Simulation summary

formula, case, theory, remark, result
"Cu (111), bare", "reaction Ru(EtCp)2 → C14H17Ru* + H* (by C-H scission; Ru(EtCp)2 = bis(ethylcyclopentadienyl)ruthenium), cell footprint 0.88 nm², gas pressure set to 10 Pa", transition-state theory on r²SCAN+rVV10, this method missed its lab check on sticking probabilities; crowded by its periodic images; with estimated vibrations, Arrhenius activation energy of the reaction from the adsorbed state at 250 °C 0.90 eV; log10 of the attempt frequency for reaction from the adsorbed state in s⁻¹ at 250 °C 12.4; log10 of the forward rate constant from the adsorbed state (s⁻¹) at 250 °C 3.7; log10 of the reverse rate constant in s⁻¹ at 250 °C 4.0; log10 γ (γ = reaction probability per collision) at 250 °C -2.8
"W (110), bare", "reaction AlEt3 → AlEt2* + Et* (AlEt3 = triethylaluminium) at a full inhibitor layer of (dimethylamino)trimethylsilane (bound by SiMe3(NMe2) → SiC5H14N* + ½ H2; 2.0 per nm²), cell footprint 1.48 nm², gas pressure set to 10 Pa", transition-state theory on optB88-vdW//r²SCAN+rVV10, "not checked against measurements; from a constrained structure, not a true saddle; the top may be a constrained point on the way into the layer; with estimated vibrations", "Arrhenius activation energy of the reaction from the adsorbed state at 250 °C 0.76 eV; log10 of the forward rate constant from the adsorbed state (s⁻¹) at 250 °C 4.7; log10 of the reverse rate constant in s⁻¹ at 250 °C 2.5; log10 of the forward turnover frequency in s⁻¹ at 250 °C, neglecting the reverse reaction -2.2"
"Co (0001), bare", "reaction MoCl5 → MoCl4* + Cl* at a full inhibitor layer of acetylacetone (enol) (bound by Hacac → C5H7O2* + ½ H2; 2.7 per nm²), less one molecule per cell,, cell footprint 1.47 nm², gas pressure set to 10 Pa", transition-state theory on optB88-vdW//r²SCAN+rVV10, not checked against measurements; with estimated vibrations, "Arrhenius activation energy of the reaction from the adsorbed state at 400 °C 1.30 eV; log10 of the forward rate constant from the adsorbed state (s⁻¹) at 400 °C 3.5; log10 of the reverse rate constant in s⁻¹ at 400 °C 10.6; log10 of the forward turnover frequency in s⁻¹ at 400 °C, neglecting the reverse reaction 3.4"
"Ru (0001), bare", "reaction Ru(EtCp)(NC4H4) → C11H12NRu* + H* (by C-H scission; Ru(EtCp)(NC4H4) = (ethylcyclopentadienyl)(pyrrolyl)ruthenium) at a full inhibitor layer of aniline (bound by aniline → C6H6N* + ½ H2; 1.9 per nm²), cell footprint 1.57 nm², gas pressure set to 10 Pa", transition-state theory on optB88-vdW//r²SCAN+rVV10, "not checked against measurements; a spectator ligand has slipped on or left its metal; the inhibitors move aside, over an unknown barrier; with estimated vibrations", Arrhenius activation energy of the reaction from the adsorbed state at 250 °C 0.92 eV; log10 of the forward rate constant from the adsorbed state (s⁻¹) at 250 °C 4.2; log10 γ (γ = reaction probability per collision) at 250 °C 0.0
a-Al2O3 with an OH site density of 7.2 sites/nm², "reaction O-H* + Si2H6 → O-SiH3* + SiH4, cell footprint 1.11 nm², gas pressure set to 10 Pa", transition-state theory on r²SCAN+rVV10, this method missed its lab check on sticking probabilities; includes a surface proton's move; one patch of a glass that a learned potential made; other bonds change too; the slab has a lower form, Arrhenius activation energy of the reaction from the adsorbed state at 250 °C 0.92 eV; log10 of the attempt frequency for reaction from the adsorbed state in s⁻¹ at 250 °C 11.6; log10 of the forward rate constant from the adsorbed state (s⁻¹) at 250 °C 2.7
"NH2/NH-terminated amorphous Si3N4 (4.3 NH2/nm², 4.3 NH/nm²)", "reaction N-H* + Ru(EtCp)(NC4H4) → N-Ru(EtCp)* + pyrrole (Ru(EtCp)(NC4H4) = (ethylcyclopentadienyl)(pyrrolyl)ruthenium) at a full inhibitor layer of acetylacetone (enol) (bound by Hacac + NH2* → C5H7O2* + NH3; 3.4 per nm²), cell footprint 1.16 nm², gas pressure set to 10 Pa", transition-state theory on r²SCAN+rVV10, "not checked against measurements; from a constrained structure, not a true saddle; its edge-sharing tetrahedra may be unusually reactive; one patch of a glass that a learned potential made; the slab has a lower form; with estimated vibrations", Arrhenius activation energy of the reaction from the adsorbed state at 250 °C 5.81 eV; log10 of the attempt frequency for reaction from the adsorbed state in s⁻¹ at 250 °C 12.2; log10 of the forward rate constant from the adsorbed state (s⁻¹) at 250 °C -43.7; log10 γ (γ = reaction probability per collision) at 250 °C -55.7
"Mo (110), bare", "reaction Mo(CO)6 → Mo(CO)5* + CO* at a full inhibitor layer of 1-hexyne (bound by BuCCH → C6H9* + ½ H2; 5.9 per nm²), cell footprint 1.54 nm², gas pressure set to 10 Pa", transition-state theory on rev-vdW-DF2//r²SCAN+rVV10, "not checked against measurements; from a constrained structure, not a true saddle; with estimated vibrations", Arrhenius activation energy of the reaction from the adsorbed state at 250 °C 5.75 eV; log10 of the forward rate constant from the adsorbed state (s⁻¹) at 250 °C -46.4; log10 γ (γ = reaction probability per collision) at 250 °C -61.3
a-SiO2 with an OH site density of 4.1 sites/nm², "reaction O-H* + SiMe3(OMe) → O-SiMe3* + MeOH (SiMe3(OMe) = methoxytrimethylsilane), cell footprint 1.45 nm², gas pressure set to 10 Pa", transition-state theory on r²SCAN+rVV10, this method missed its lab check on sticking probabilities; one patch of a glass that a learned potential made; the slab has a lower form, Arrhenius activation energy of the reaction from the adsorbed state at 250 °C 1.48 eV; log10 of the attempt frequency for reaction from the adsorbed state in s⁻¹ at 250 °C 11.5; log10 of the forward rate constant from the adsorbed state (s⁻¹) at 250 °C -2.7; log10 of the reverse rate constant in s⁻¹ at 250 °C -1.4; log10 γ (γ = reaction probability per collision) at 250 °C -11.9
native-oxide model for ruthenium consisting of a disordered RuO2 layer on Ru(0001) with 3.8 OH per square nanometre, "reaction Ru(EtCp)2 → C14H17Ru* + H* (by C-H scission, on the surface's metal atoms; Ru(EtCp)2 = bis(ethylcyclopentadienyl)ruthenium) at a full inhibitor layer of (dimethylamino)trimethylsilane (bound by SiMe3(NMe2) + H* → SiC3H9* + C2H7N; 2.5 per nm²), less one molecule per cell,, cell footprint 1.57 nm², gas pressure set to 10 Pa", transition-state theory on rev-vdW-DF2//r²SCAN+rVV10, "not checked against measurements; from a constrained structure, not a true saddle; its electronic state is in doubt; one patch of a glass that a learned potential made; with estimated vibrations", "Arrhenius activation energy of the reaction from the adsorbed state at 250 °C 0.82 eV; log10 of the forward rate constant from the adsorbed state (s⁻¹) at 250 °C 4.7; log10 of the forward turnover frequency in s⁻¹ at 250 °C, neglecting the reverse reaction -3.2"
clean TiN(100) surface, "reaction [CO2]H* + RuO4 → [CO2]ORuO2(OH)* at a full inhibitor layer of HCOOH (bound by HCOOH → CHO2* + ½ H2; 5.6 per nm²), cell footprint 1.78 nm², gas pressure set to 10 Pa", transition-state theory on rev-vdW-DF2//r²SCAN+rVV10, "not checked against measurements; its electronic state is in doubt; the adsorbed precursor is ionized, so this holds only at about one per cell; with estimated vibrations", Arrhenius activation energy of the reaction from the adsorbed state at 250 °C 0.54 eV; log10 of the forward rate constant from the adsorbed state (s⁻¹) at 250 °C 5.6
H-passivated Si(100)-2×1 with each dimer atom bonded to one H, "reaction Si-H* + SnCl4 → Si-Cl* + SnHCl3, cell footprint 1.18 nm², gas pressure set to 10 Pa", transition-state theory on optB88-vdW//r²SCAN+rVV10, r2SCAN+rVV10 missed its lab check on sticking probabilities, Arrhenius activation energy of the reaction from the adsorbed state at 250 °C 0.89 eV; log10 of the forward rate constant from the adsorbed state (s⁻¹) at 250 °C 3.8; log10 of the reverse rate constant in s⁻¹ at 250 °C 2.5; log10 γ (γ = reaction probability per collision) at 250 °C -8.4
clean TiSi2(001) with the C54 structure, "reaction Ru(chd)(CO)3 → Ru(chd)(CO)2* + CO* (with further changes of bonds; Ru(chd)(CO)3 = tricarbonyl(1,3-cyclohexadiene)ruthenium), cell footprint 1.57 nm², gas pressure set to 10 Pa", transition-state theory on optB88-vdW//r²SCAN+rVV10, r2SCAN+rVV10 missed its lab check on sticking probabilities; includes a rearrangement of the surface; other bonds change too; the adsorbed molecule has a nearly broken bond; the slab has a lower form; with estimated vibrations, Arrhenius activation energy of the reaction from the adsorbed state at 250 °C 0.73 eV; log10 of the forward rate constant from the adsorbed state (s⁻¹) at 250 °C 6.1
"4H-SiC(0001), with one OH on each top Si atom", "reaction Ru(tmm)(CO)3 → Ru(tmm)(CO)2* + CO (Ru(tmm)(CO)3 = tricarbonyl(trimethylenemethane)ruthenium), 0.98 nm² cell, gas at 10 Pa", transition-state theory on HSE06-D3(BJ)//r²SCAN+rVV10, r2SCAN+rVV10 missed its lab check on sticking probabilities; a higher saddle may lie on the way; on the hexagonally stacked one of this polytype's two terraces, Arrhenius activation energy of the reaction from the adsorbed state at 250 °C 1.81 eV; log10 of the forward rate constant from the adsorbed state (s⁻¹) at 250 °C -4.2; log10 γ (γ = reaction probability per collision) at 250 °C -17.4
a-HfO2 with an OH site density of 6.7 sites/nm², "reaction O-H* + HfCl4 → O-HfCl3* + HCl at a full inhibitor layer of ethanethiol (bound by EtSH + OH* → C2H5S* + H2O; 3.3 per nm²), cell footprint 1.19 nm², gas pressure set to 10 Pa", transition-state theory on HSE06-D3(BJ)//r²SCAN+rVV10, "not checked against measurements; from a constrained structure, not a true saddle; one patch of a glass that a learned potential made; with estimated vibrations", Arrhenius activation energy of the reaction from the adsorbed state at 250 °C 0.70 eV; log10 of the forward rate constant from the adsorbed state (s⁻¹) at 250 °C 6.4; log10 γ (γ = reaction probability per collision) at 250 °C 0.0
wurtzite CoO(0001) with 5.7 bridging OH per nm² (a model of native cobalt oxide), "reaction [C4H9S]* + MoCl5 → Cl* + [C4H9S]MoCl4 at a full inhibitor layer of butanethiol (bound by BuSH + OH* → C4H9S* + H2O; 5.7 per nm²), less one molecule per cell,, cell footprint 1.40 nm², gas pressure set to 10 Pa", transition-state theory on rev-vdW-DF2//r²SCAN+rVV10, "not checked against measurements; from a constrained structure, not a true saddle; its electronic state is in doubt; the adsorbed precursor is ionized, so this holds only at about one per cell; the top may be a constrained point on the way into the layer; this method nearly closes the oxide's gap; with estimated vibrations", Arrhenius activation energy of the reaction from the adsorbed state at 400 °C 1.44 eV; log10 of the forward rate constant from the adsorbed state (s⁻¹) at 400 °C 1.4
"Cu2O(100) model of the Cu native oxide, with 5.6 bridging OH sites per nm²", "reaction O-H* + MoCl5 → O-MoCl4* + HCl at a full inhibitor layer of (dimethylamino)trimethylsilane (bound by SiMe3(NMe2) + H* → SiC3H9* + C2H7N; 2.8 per nm²), cell footprint 1.43 nm², gas pressure set to 10 Pa", transition-state theory on optB88-vdW//r²SCAN+rVV10, "not checked against measurements; an unconfirmed saddle; its electronic state is in doubt; the adsorbed precursor is ionized, so this holds only at about one per cell; with estimated vibrations", Arrhenius activation energy of the reaction from the adsorbed state at 400 °C 2.28 eV; log10 of the forward rate constant from the adsorbed state (s⁻¹) at 400 °C -4.4